Simulation summary

solid Ti(C5Me5)(C5H12NO)(Me)2 (C5H12NO has SMILES CN([O-])C(C)(C)C), molecular solid, space group: P21/c, formula units per primitive cell: 4 by r2SCAN-D4//rev-vdW-DF2 (remark: the same calculation in rev-vdW-DF2 missed its lab check on differences between like compounds) → static-lattice sublimation energy 104.3 kJ mol⁻¹, enthalpy of sublimation at 298 K, estimated as the static sublimation energy minus 2RT 99.3 kJ mol⁻¹, DFT-D4 dispersion term in the electronic sublimation energy 69.9 kJ mol⁻¹
the gas-phase dissociative electron attachment e⁻ + GeH2(NMe2) → GeH2 + NMe2⁻ by CCSD(T)//ωB97X-D3(BJ) (remark: not checked against measurements) → 0 K thermochemical threshold energy 1.62 eV
bare W(110), ordered monolayer of the alcohol C12H26O (R-OH → RO* + ½ H2, R = dodecyl), 3.54 molecules per nm², 1 per cell by BEEF-vdW on rev-vdW-DF2 geometries (remark: not checked against measurements) → energy of reaction per attached molecule starting from the unfunctionalised substrate and the gas (negative if downhill) -2.01 eV, bare-surface work function Φ0 5.06 eV
a Si dangling bond (backed by two Si and one O) with added SH near the interface of HfO2 on Si(001), 0.5 Å into the Si from interface 1, the upper (001) face of Si against HfO2 by r²SCAN (remark: one site in one model; shallow levels aren't counted; a lower structure may be missing; the passivant also bonds to other atoms) → stable defect charge state q from VBM to CBM of Si 0.00 e